DFT results

Task: estimate the HSE06 result for an N dangling bond (back-bonded to two Si) near the SiO₂/Si₃N₄ interface (at a depth of 6.6 Å in amorphous Si₃N₄ from interface 2) (remark: one site in one model; this method missed its lab check).
Answer: transition level above valence band of amorphous Si3N4 (+1/0) 1.11 eV and transition level above valence band of amorphous Si3N4 (0/-1) 1.46 eV

Task: estimate the HSE06 ΔSCF on r²SCAN geometries result for an O atom (neighbours Ga at 1.84 Å (which has 4 O), Ga at 1.86 Å (4 O), In at 2.12 Å (6 O)) in amorphous In-Ga-Zn oxide (In:Ga:Zn = 4:2:3) (defect-free, quenched sample 5) (remark: not checked against measurements; a learned potential made the glass).
Answer: core-level O 1s binding-energy shift (relative to its element's mean in the defect-free film) 0.27 eV

Task: estimate the rev-vdW-DF2 result for cyclo[CCCH₂CH₂CCCH₂CH₂](ads) on Ir(211).
Answer: net Bader charge on the adsorbate -0.58 e, work function change on adsorption (one adsorbate per 1.09 nm²) -0.87 eV and highest harmonic wavenumber of the adsorbate 2990 cm-1

Task: estimate the HSE06 result for Bi at the Al position in α-aluminium oxide (most favourable atomic arrangement for each defect charge) (remark: the supercell may bias an open shell's anisotropy; not checked against measurements).
Answer: lowest principal value of the elastic dipole (positive if it expands the crystal) (charge +1, Fermi level at the valence band top) 23.3 eV, middle principal value of the elastic dipole (positive if it expands the crystal) (charge +1, Fermi level at the valence band top) 23.8 eV and highest principal value of the elastic dipole (positive if it expands the crystal) (charge +1, Fermi level at the valence band top) 23.8 eV

Task: estimate the HSE06 result for Mg at the Ga position in monoclinic gallia (charge +1, spin 1, on the Ga site with 6 O at a mean 2.00 Å, about C1 symmetry, nucleus: Ga with 4 O at 1.81 to 1.92 Å, 1.92 Å from the atom with the most spin).
Answer: quadrupole coupling eQVzz/h of ⁶⁹Ga 37.3 MHz, field-gradient asymmetry η 0.09, net spin on the atom (in its Voronoi cell) -0.006 electrons, net s spin on the atom (in its PAW sphere) -0.005 electrons, net p spin on the atom (in its PAW sphere) -0.010 electrons and net d spin on the atom (in its PAW sphere) 0.005 electrons

Q: What does HSE06 ΔSCF give for a Si atom (bonded to 3 O at 1.61 to 1.65 Å and 1 Si at 2.45 Å; 1.2 Å from the defect's centre; 5.4 Å into the amorphous SiO2 from the interface) at an O vacancy (charge 0; 5.6 Å into the amorphous SiO2 from the interface) in a stack of SiO₂-covered Si(111) (remark: atoms' shifts narrowly missed their lab check; one small model of the interface; the frozen core made Si's shifts 12% too large in test molecules)?
A: The core-level Si 2p binding-energy shift (relative to the same atom without the defect) is -0.68 eV.

Task: estimate the r²SCAN ΔSCF on r²SCAN+rVV10 geometries result for a surface N atom (bonded to H and 2 Si; 2.2 Å below the surface's top heavy atom; one of 6 alike) of β-Si₃N₄ (101̄0) with surface densities of 4.5 nm⁻² for NH₂ and 4.5 nm⁻² for NH (remark: its lab check passed, but had no case like this).
Answer: core-level N 1s binding energy (from the vacuum level, calibrated to one measured line) 401.51 eV, core-level N 1s binding-energy shift (relative to the substrate's own line) 0.16 eV, initial-state part of the N 1s shift (relative to the substrate's own line) -0.26 eV and final-state (screening) part of the N 1s shift (relative to the substrate's own line) 0.42 eV

Task: estimate the rev-vdW-DF2//r²SCAN+rVV10 result for the reaction GeH3SiH3(g) → GeH3* + SiH3* (dissociative adsorption; the two halves go to opposite ends of two neighbouring dimers) at whichever two nearby dimer atoms give the lowest path (bare Si and bare Si) on clean Si(001)-2×1 (2.36 nm² cell) (remark: r2SCAN+rVV10 missed its lab check on barriers; other bonds change too).
Answer: activation barrier (from the adsorbed state) 0.45 eV, transition-state energy (relative to the separated reactants) -0.23 eV, reverse barrier 2.85 eV and overall barrier (largest rise from any state to a later one) 0.45 eV

Q: What does transition-state theory on rev-vdW-DF2//r²SCAN+rVV10 give for tricarbonyl(2,3-dimethylbutadiene)ruthenium adsorbed on a full inhibitor layer of acetic acid (bound by AcOH + OH* → C2H3O2* + H2O; 3.4 per nm²), less one molecule per cell, on a-SiO₂ (4.1 OH/nm²) (slab cell with a surface area of 1.45 nm²) (remark: not checked against measurements; one patch of a glass that a learned potential made; the slab has a lower form; with estimated vibrations)?
A: The log10 of the rate constant of molecular desorption in s⁻¹ (150 °C) is 12.0.

Task: estimate the PBE0-D3(BJ)//ωB97X-D3(BJ) result for the gas-phase dissociative electron attachment e⁻ + 4-MeOC6H4NH2 → C6H6N (SMILES Nc1cc[c]cc1) + OCH3⁻ (parent molecule: 4-methoxyaniline) (remark: not checked against measurements).
Answer: thermochemical threshold energy at 0 K 2.77 eV

Q: What does r2SCAN give for N-doped 3C-SiC (F-43m, 7.6×10²⁰ cm⁻³, 1.56% of C sites substituted) (neutral dopants in a periodic supercell, undoped r2SCAN lattice parameters, without SOC) (remark: not checked against measurements)?
A: The Fermi level above the conduction band edge (undoped host with as many electrons in jellium) is 0.422 eV.

Task: estimate the optB88-vdW//r²SCAN+rVV10 result for the reaction [C3H9OSi]* + Hf(NMe2)4 → NMe2* + [C3H9OSi]Hf(NMe2)3* (Hf(NMe2)4 = tetrakis(dimethylamido)hafnium) at a full inhibitor layer of methoxytrimethylsilane (bound by SiMe3(OMe) → SiC4H11O* + ½ H2; 2.5 per nm²), less one molecule per cell, on clean Ru(0001) surface (slab cell with a surface area of 1.57 nm²) (remark: not checked against measurements; from a constrained structure, not a true saddle).
Answer: transition-state energy (relative to the separated reactants) 0.08 eV and activation barrier (from the adsorbed state) 1.21 eV

Task: estimate the transition-state theory on r²SCAN+rVV10 result for the reaction Si-C + H2O → Si-OH + H-C of one molecule with one Si-C bond in amorphous SiBCN containing 8 atomic percent hydrogen (modeled as Si₂₈B₂₄N₅₄C₈H₁₀) (single typical site: bond length 1.9 Å, Si under attack with 2 N and 2 C neighbors, departing C with 2 B and 2 Si neighbors and angles to the bond of 95°, 115° and 130°) (remark: not checked against measurements; the glass is a bond-switching model; other bonds change too; this glass's gap and easiest reactions may be those of defects; may be several orders of magnitude too high; the attacked bond doesn't fully break; no tunnelling or back reaction).
Answer: log10 of the rate constant in s⁻¹ (once the molecule is beside the bond, 25 °C) -28.5 and log10 of the rate per bond in s⁻¹ (in equilibrium with the gas at 1 bar, 25 °C) -32.9

Task: estimate the PW6B95-D3(BJ)//ωB97X-D3(BJ) result for the post-reaction complex for the gas-phase ligand metathesis Rh(CH₂CHCH₂)₃ + BH₃ → RhH(CH₂CHCH₂)₂ + BH₂CH₂CHCH₂ (singlet spin state) (remark: not checked against measurements).
Answer: enthalpy at 298 K relative to the separated reactants -109.6 kJ/mol

Task: estimate the r²SCAN+rVV10 result for the reaction Si-CH3 + NH3 → Si-NH2 + CH4 of one molecule with one Si-CH3 bond in porous organosilica glass (SiCOH) with Me/Si = 2/3 (simulation cell: Si₂₇C₁₈O₄₅H₅₄) (single typical site: bond length 1.83 Å, Si under attack with 3 O and 1 C neighbors, departing C with 3 H and 1 Si neighbors and angles to the bond of 110°, 110° and 112°) (remark: this method missed its lab check on reaction energies; the glass is a bond-switching model).
Answer: free energy of reaction (each gas at 1 bar, with the by-product removed to the gas, 25 °C) -0.65 eV, free energy of reaction (each gas at 1 bar, with the by-product removed to the gas, 400 °C) -0.62 eV and free energy of reaction (each gas at 1 bar, with the by-product removed to the gas, 900 °C) -0.56 eV

Q: What does ωB97M-V/SMD//B3LYP-D4 with 12 explicit outer waters give for aqueous [Ni(HO2)2(H2O)4] (octahedral, triplet, ligand bound by 2 O, protonated at O ×2; ligand, in any protonation state: peroxide)?
A: The total intrinsic atomic orbital charge on the outer waters is -0.07 e.

Q: What does PBEsol give for cleavage through a sheet of Sc on Co sites in the (0001) plane of Co in P63/mmc (4.78 Sc per nm² or 1 per 4 primitive cells of the plane, neutral cell, cut between atomic planes 1.98 Å apart, with Sc on the relaxed surface after cleaving)?
A: The work function (of the face with Sc) is 3.36 eV.

Task: estimate the r²SCAN+rVV10//rev-vdW-DF2 result for CHCHCHCHCHC* dissociation into CHCHCH* and CHCHC* on the N/Ti-terminated TiN(100) surface (remark: the same calculation in rev-vdW-DF2 missed its lab check; the saddle has no imaginary mode on a rigid slab).
Answer: activation barrier from the adsorbed reactant 1.84 eV

Q: What does LAK on r²SCAN geometries give for an O atom (bonded to 1 In, 1 Ga and 2 Zn; 3.98 Å from the defect) at an O vacancy holding one H (charge +1; as H on metal; the missing O was bonded to 2 Ga and 1 Zn; nearest metals Ga at 1.8 Å, Zn at 2.0 Å, Ga at 2.8 Å, Zn at 3.2 Å and In at 3.3 Å) in amorphous InGaZnO₄ (remark: such values missed their lab check; a learned potential made the glass)?
A: The quadrupole coupling C_Q of ¹⁷O is 2.42 MHz.

Task: estimate the transition-state theory on ωB97M-V//PBE0-D3(BJ) result for the gas-phase reaction IrH(PF3)4 + NH3 → Ir(NH2)(PF3)4 + H2 (remark: not checked against measurements; a lower saddle may have been missed; the barrier from the reactants' complex may be much higher).
Answer: log10 of the rate per molecule in s⁻¹ under 100 Pa of the co-reactant (200 °C) -31.5, log10 of the rate per molecule in s⁻¹ under 100 Pa of the co-reactant (300 °C) -25.3 and log10 of the rate per molecule in s⁻¹ under 100 Pa of the co-reactant (400 °C) -20.9

Task: estimate the r²SCAN+rVV10 result for layered hexagonal Al₀.₆₇Sc₀.₃₃N doped with 16.7 cat% Lu, held flat (unstressed, disorder represented by a single Al₂₄Sc₁₆Lu₈N₄₈ quasirandom cell).
Answer: effective coordination number of Al 4.3, mean bond length of Al 1.987 Å, effective coordination number of Sc 4.8, mean bond length of Sc 2.133 Å, effective coordination number of Lu 4.9 and mean bond length of Lu 2.202 Å

Q: What does r2SCAN give for Zn/Hf co-doped rocksalt AlN with 4.17% Zn and 4.17% Hf on the cation sites (unstressed, disorder represented by a single Al₄₄Zn₂Hf₂N₄₈ quasirandom cell) (remark: not checked against measurements)?
A: The lattice constant a is 4.084 Å.

Task: estimate the PBE0-D3(BJ)/SMD//B3LYP-D4 result for the aqueous cleavage of the Si-O bond of Si(OH)2(O⁻)-OSiH3 (a cluster model of SiO2 in an alkali) by water (helped by H3PO4) (1 M etchant, 3 more waters treated explicitly, associative channel) (remark: this method missed its lab check).
Answer: Gibbs energy of the reactant complex relative to the separated reactants (25 °C) -61.9 kJ/mol, Gibbs energy of the first transition state relative to the separated reactants (Si-O forms, 25 °C) -7.5 kJ/mol, Gibbs energy of the first intermediate relative to the separated reactants (adduct, 25 °C) -15.4 kJ/mol, Gibbs energy of the second intermediate relative to the separated reactants (adduct, 25 °C) -8.0 kJ/mol, Gibbs energy of the third intermediate relative to the separated reactants (adduct, 25 °C) -0.5 kJ/mol and Gibbs energy of the fourth transition state relative to the separated reactants (Si-O breaks, 25 °C) 3.7 kJ/mol

Task: estimate the scalar-relativistic r²SCAN result for a free pair of neutral magnesium and lead atoms (most stable electronic state found).
Answer: highest occupied orbital energy (2 Å apart) -4.92 eV, highest occupied orbital energy (2.2 Å apart) -4.66 eV, highest occupied orbital energy (2.4 Å apart) -4.43 eV and highest occupied orbital energy (2.6 Å apart) -4.26 eV